Simulation summary

HSE predicts that a pair made of an Y monovacancy and a F substitutional on O in cubic yttrium oxide (remark: the host may rearrange around F_O–v_Y(+2); shallow levels aren't counted) has a highest stable charge of 2 e.

r²SCAN gives a (11-20) slab of zirconium niobium oxide ZrNb3O6 (R-3) (top layer O, then O, NbO and NbO) a calculated gap at face of 1.22 eV.